Simulation summary

Calculations on the lead tin iodide Pb2SnI6 (space group P3m1) ((0001) biaxial strain, ε_∥ = +4.5%, ε_⊥ = 0) with PBE0@PBE yield a theoretical bandgap of 3.2 eV. With DFT (PBE), we obtain for the La-Ag compound LaAg (space group Pm-3m) a density of states N(E) averaged over approximately E_F ± 0.2 eV of 1.063 states/eV per atom and a mean Fermi velocity ⟨v_F⟩ of 4.538 10⁵ m/s.